Calculations on the initial uptake of (1-ethyl-1,4-cyclohexadiene)(ethylbenzene)ruthenium with no inhibitor on natively oxidised tungsten (modelled by amorphous WO3 with 4.1 OH per square nanometre) against amorphous SiO2 with 4.1 OH per square nanometre (precursor at 10 Pa) with transition-state theory on optB88-vdW//r²SCAN+rVV10 (no better than guessing on published processes) (remark: r2SCAN+rVV10 missed its lab check on sticking probabilities; first steps on ideal surfaces, not a film's selectivity; one patch of a glass that a learned potential made; the limits are for a further step that takes 1 s or no time; the reference surface relaxed to a lower form; the slab has a lower form; this approach missed its lab check on selectivity; uptake on SiO2 is rough; uptake on oxidised W is rough) yield a lower limit of log10 of the uptake rate on oxidized W over that on SiO2 at 150 °C of -0.3, a lower limit of log10 of the uptake rate on oxidized W over that on SiO2 at 250 °C of -2.0, a lower limit of log10 of the uptake rate on oxidized W over that on SiO2 at 350 °C of -2.5, an upper limit of log10 of the uptake rate on oxidized W over that on SiO2 at 150 °C of 0.9, an upper limit of log10 of the uptake rate on oxidized W over that on SiO2 at 250 °C of 4.1 and an upper limit of log10 of the uptake rate on oxidized W over that on SiO2 at 350 °C of 4.7.